Simulation summary

Na substituting for Hf in amorphous Hf41Si11N48, mean over sites | PBEsol on r²SCAN geometries (remark: not checked against measurements; a learned potential made the glass; only 2 sites gave a value; sites were chosen for an easy hop of the host's atom) | vacancy exchange barrier with a neighboring Hf vacancy 0.32 eV | Ea(vacancy hop) − Ea(Hf self-hop), from barrier difference minus vacancy binding -0.95 eV
O3 on GaAs(100)-(2×2) whose outermost layer consists of As-S pairs, coverage 0.78 per nm², reacted: split into 3 × O (on As and Ga), 2 O-O bonds opened | RPBE-D3//r²SCAN+rVV10 (remark: not checked against measurements; other products may be lower) | reaction energy for chemisorption from the gas, with reaction at the surface (negative = exothermic) -6.24 eV
quartz (silicon dioxide) [P3221], Hg_{Si} center, charge -1, spin 1/2, about C2 symmetry | r²SCAN on HSE06 geometries | spin population summed over all Hg atoms 0.23 electrons | spin population summed over all O atoms 0.77 electrons | spin population summed over all Si atoms 0.01 electrons
Al(CH3)2Cl adsorbed on Al-terminated γ-TiAl(110) precovered with 4.4 N(CH3)2 per nm², 1.37 nm² cell | RPBE//rev-vdW-DF2 (remark: the same calculation in rev-vdW-DF2 missed its lab check on clean surfaces; it binds differently on the clean surface) | adsorption energy difference from the bare surface (positive if weaker) 0.64 eV
OH-terminated α-Al2O3(1-102) with terminal and bridging OH densities of 4.1 and 4.1 nm⁻², respectively, C atom (in C2H6Al; bonded to 3 H and Al, and to Al of the surface) of reacted AlMe3 (split into C2H6Al (on Al and O) and CH3 (on Al)), coverage 0.82 per nm² | HSE06 ΔSCF on r²SCAN+rVV10 geometries (remark: its lab check passed, but had no case like this; other products may be lower) | C 1s BE (vs. E_vac of the adsorbate-free surface, one-point calibration to experiment) 288.83 eV
rutile germanium oxide [P42/mnm], (Al_{Ge} + Ga_{Ge}) complex, charge 0, spin 1, about Cs symmetry, nucleus: Al with 6 O at 1.84 to 2.00 Å, part of the defect, 2.0 Å from the atom with the most spin | r²SCAN on HSE06 geometries | aluminum-27 nuclear quadrupole coupling eQV_zz/h -4.16 MHz | Voronoi spin population of the atom -0.008 electrons
alpha-gallium(III) nitride, Pb_{Ga} center, charge +1 | HSE06 (partly with r²SCAN force constants) + T-matrix (remark: not checked against measurements; the defect's scattering is probably a little low; a charged defect's resonance can depend on the cell's size; from a small supercell, whose images affect the defect strongly) | minimum resonant phonon-scattering frequency, sharp or broad, from the phase shifts δ(ω) 2.9 THz
Al(100) surface carrying 0.8 adsorbed bromine atoms per nm², with no termination before adsorption, 1.27 nm² cell | RPBE//r²SCAN+rVV10 (remark: r2SCAN+rVV10 missed its lab check on level shifts) | work function (WF) 4.29 eV | change in surface work function compared with the surface before modification 0.05 eV
Ge–Si oxidation by H2SO5(aq) in SiGe modeled as the Ge(OH)3-SiH3 cluster, 3 further explicit waters, etchant at 1 mol/L, its parts already together, multistep oxidation | PBE0-D3(BJ)/SMD//B3LYP-D4 (remark: this method missed its lab check; ωB97M-V's barriers for Ge and SiGe are far above those from measured etch rates) | Gibbs free energy barrier at 25 °C (largest rise from the reactants or any preceding minimum) 66.1 kJ mol⁻¹ | log10 of the per-bond transition state theory rate in s⁻¹ at 25 °C with 1 M preformed etchant complex 1.2
SiO2/Si(001) stack compressed biaxially by 1.5%, O dangling bond (backed by one Si) (charge -1; 5.4 Å into the amorphous SiO2 from the interface; nearest its centre are O at 0.0 Å, Si at 1.5 Å and O at 2.7 Å) in a stack | PBEsol on HSE06 geometries (remark: atoms' shifts narrowly missed their lab check; one small model of the interface) | change in O 1s binding energy on introducing the defect (initial-state model, single atom, higher in value of 2 kinds of site 3.2 Å from the defect centre) -0.82 eV | initial-state Si 2p XPS shift produced by the defect at a single atomic site 3.5 Å from its center -0.99 eV | initial-state Si 2p XPS shift produced by the defect at a single atomic site 3.6 Å from its center -0.85 eV | defect-induced Si 2p XPS binding energy shift in the initial-state approximation, averaged over the 2 atoms forming the lower-valued of 2 sets located 3.7 Å from the center of the defect -0.90 eV | change in Si 2p binding energy on introducing the defect (initial-state model, single atom, higher in value of 2 kinds of site 3.7 Å from the defect centre) -0.79 eV | initial-state O 1s XPS shift produced by the defect at a single atomic site 3.7 Å from its center -0.74 eV
iridium [Fm-3m], foreign Mo atom on the (111) crystal face, unreconstructed, with the B step (close-packed, with a triangular microfacet), on the vicinal (332) surface with terraces 12.5 Å wide, one Mo per 8.1 Å of step, with Mo in place of a top-layer Ir atom at the step's foot | DFT-PBEsol | Δz above the unrelaxed step-edge atoms -2.11 Å | lateral position relative to the bulk-terminated step edge (lower-terrace side positive) 0.82 Å | shortest molybdenum-iridium distance 2.61 Å
Ta4N5 [I4/m], dissolved Sn, rich limits set by the pure elements or spontaneous vacancies, ignoring other compounds | optB86b-vdW on r²SCAN geometries (remark: not checked against measurements) | equilibrium Ea for interstitial diffusion from the ground-state site, Ta-rich 5.38 eV | equilibrium Ea for interstitial diffusion from the ground-state site, N-rich 7.27 eV